DFT results

DFT-r2SCAN predicts that tetragonal Al4NiCo5Ti2 in I4/mmm has a theoretical density of 6.464 g/cc, an average nearest-neighbour interatomic distance of 2.483 Å, a lattice parameter a of 4.116 Å, a unit-cell parameter c of 16.89 Å and a Ti-site bond length averaged over the 12 nearest neighbours of 2.623 Å. DFT-PBEsol predicts that tetragonal Ga2ZnTi5 in I4/mmm has a heat of formation of -0.33 eV per atom. DFT-PBEsol predicts that cubic Ca6Si2NF in Fm-3m (remark: doubtful: the gap is so narrow that the bands may be crossed or inverted) has a calculated lowest direct bandgap of 0.072 eV. rSCAN gives cubic NbZnF6 in Fm-3m (-1.5% biaxial strain parallel to (001)) (remark: doubtful: the average over energy may be far from the value at the Fermi level itself, and can even change the other way) a DOS near EF (about ±0.2 eV) of 1.842 states/eV per atom. DFT-PBEsol predicts that monoclinic ordered MgFe5As1.5P0.5 in C2 has a calculated band gap Eg of 0.00 eV. rVV10+SOC gives rhombohedral Pd8Zr3La3 in R3 a calculated band gap Eg of 0.00 eV. DFT-r2SCAN gives tetragonal BiNiPd6 in P4/mmm (uniaxial strain ∥ [001]: +2%) (remark: doubtful) a cell volume per atom of 15.7 Å³ per atom. DFT-HSE06 gives trigonal Hf3S2Te4 in P3m1 (remark: doubtful: it includes the strain energy of another functional's geometry) a heat of formation of -1.22 eV per atom. PBEsol+DMFT predicts that Ti2NbAl5 in I4/mmm has a calculated band gap Eg of 0.00 eV. SevenNet-l3i5 (machine-learned potential) gives trigonal Zn3SrBa3Cl14 in P31m a lowest Γ-point phonon frequency excluding acoustic modes (imaginary reported as negative) of -26.51 1/cm. DFT-PBEsol gives orthorhombic NiFe3 in Immm (in the unit cell of Fe3Pt) a magnetic moment per atom of 2.18 Bohr magnetons per atom. DFT-PBEsol predicts that monoclinic Ru2CuIr2Co2 in Pm has a cell volume per atom of 12.7 Å³ per atom. HSE06+BSE gives FrAgSnCl2F4 in C2 (+0.8% biaxial strain in the (001) plane) a binding energy of the lowest zero-momentum exciton of 2.087 eV. CAM-B3LYP predicts that orthorhombic HfZnCu2S4 in Pmn21 has a calculated band gap Eg of 5.46 eV. r2SCAN+rVV10 gives TaMoCo5Ni in P4/mmm a magnetic moment per atom of 0.23 Bohr magnetons per atom. DFT-PBEsol predicts that orthorhombic AlV2 in Cmcm (remark: doubtful: two programs disagree under PBEsol) has a R(589 nm) of 56.13 % and an optical constant k at λ = 589 nm of 3.415. MACE-MPA-0 (machine-learned potential) predicts that orthorhombic Rh5Nb in Cmmm has a cell volume per atom of 14.7 Å³ per atom. DFT-PBEsol predicts that hexagonal Rh3CaGe2 in P6/mmm has a heat of formation of -0.73 eV per atom. rev-vdW-DF2 gives α-CO in P213 a single-crystal elastic constant C11 of 2.56 GPa, a single-crystal elastic constant C12 of 3.90 GPa and a single-crystal elastic constant C44 of 2.45 GPa. As measured, it has a C11 of 2.41 GPa (α, 61 K, ultrasonic) and a C12 of 1.44 GPa (α, 61 K, ultrasonic). DFT-PBEsol gives orthorhombic Ag3CdLaSi2 in Amm2 a theoretical density of 7.917 g/cc, an average nearest-neighbour interatomic distance of 2.611 Å, a lattice parameter a of 4.245 Å, a b lattice parameter of 4.215 Å, a unit-cell parameter c of 14.79 Å and a Cd-site bond length averaged over the 2 nearest neighbours of 2.704 Å. optB88-vdW gives trigonal BiSnAu2 in P3m1 (remark: doubtful: it includes the strain energy of another functional's geometry) a heat of formation of 0.02 eV per atom. DFT-PBEsol predicts that tetragonal Sc2BC2 in I4/mmm (+1.5% biaxial strain parallel to (001)) has a lowest Γ-point phonon frequency excluding acoustic modes (imaginary reported as negative) of 205.9 1/cm. DFT-HSE06 predicts that monoclinic Ag2SiSe3 in P21/c has a lattice parameter a of 6.942 Å, a b lattice parameter of 7.001 Å, a unit-cell parameter c of 13.94 Å, a theoretical density of 5.345 g/cc, an average nearest-neighbour interatomic distance of 2.400 Å and a ∠(a, c) of the conventional cell of 118.2 degrees. PET-OMAD-S+D3(BJ) (machine-learned potential) gives trigonal Hg3SSe2 in P3m1 a cell volume per atom of 26.7 Å³ per atom.